First-principles data

## KEuPdO3 (C2/m)
HSE06 results
calculated bandgap energy: 2.04 eV

## W2Co3Pt4 (C2/m)
TM results
calculated bandgap energy: 0.00 eV

## ScPd (Cmcm), (001) face, film thickness 8.9 Å
HSE06 results
calculated bandgap energy: 0.00 eV
experiment: bulk ScPd (CsCl type, Pm-3m): band gap 0 eV (a metal, no gap)

## ordered Ga0.5Al0.5Sb (Pmn21), (100) face, film thickness 13.0 Å
rev-vdW-DF2 results
calculated bandgap energy: 0.81 eV

## Pt5B2 (C2/c), (001) surface, 11.4 Å film
HSE06 results
calculated bandgap energy: 0.00 eV

## SrCa3Pt2Pd (R3m)
PBEsol results
calculated bandgap energy: 0.00 eV

## CrGeO4 (I41md)
WC results
calculated bandgap energy: 0.00 eV

## CsLiCu2Br4 (I222), (001) surface, 13.5 Å film
PBEsol results
calculated bandgap energy: 2.46 eV